Formula & Symmetry & Case & Functional & Remark & Work function φ [eV] \\
\hline
TiVPtSe6 & Cm & sheet, 1 layer & HSE06+D3(BJ) & doubtful: the run may have ended in a false, metastable or unconverged electronic or spin state & 5.68 \\
tetragonal YPtZnAl$_2$ & I4mm & (100)-oriented surface, 12.2 Å thick layer & rev-vdW-DF2 & - & 4.45 \\
LaPdSb$_2$ & - & (100) slab, thickness of about 9 Å, with substitution of the outermost Sb by Sn & rev-vdW-DF2 & - & 3.73 \\
hexagonal Co$_3$Al & P$\bar{6}$m2 & (11$\bar{2}$0)-oriented surface, 3.8 Å thick layer & PBEsol+SOC & - & 4.31 \\
orthorhombic Cs$_2$PdAuO$_4$ & Amm2 & (010)-oriented surface, 7.8 Å thick layer & BLYP & - & 3.33 \\
La2PtAl & R3m & (11-20) surface, 13.6 Å film & optPBE-vdW & - & 3.42 \\
rhombohedral Hf$_3$ZrCN$_2$ & R3m & (11$\bar{2}$0)-oriented surface, 6.4 Å thick layer & HSE06 & - & 3.29 \\
cubic Ti$_6$CSb$_2$ & Fm$\bar{3}$m & (111)-oriented surface, 9.6 Å thick layer & LDA & - & 3.81 \\
CrB-type molybdenum monoboride & - & (100)-oriented surface, 9.4 Å thick layer & vdW-DF3-opt2 & - & 4.70 \\
Mg$_3$RhCu$_2$In$_3$ & - & (10$\bar{1}$0) slab, thickness t ≈ 13 Å (ordered-cell indices), Hg substitution at the outermost In sites & AM05 & - & 3.54 \\
Pt5Al & C2/m & (100) surface, 5.7 Å film & PBEsol & - & 5.49 \\
monoclinic Ge$_2$SbSe$_3$ & P2$_1$/m & two-dimensional crystal, 2-layer & r²SCAN+rVV10 & - & 5.15 \\